crystal, symmetry, case, method, wavenumber of the lowest-lying optical phonon at the Brillouin zone centre (negative if imaginary) [cm-1], mean electronic dielectric constant ε∞, long-wavelength refractive index n∞ averaged over polarisation directions
Ga2S2Te, #109, -0.75% biaxial strain in the (110) plane, PBEsol, 47.11, 6.910, 2.629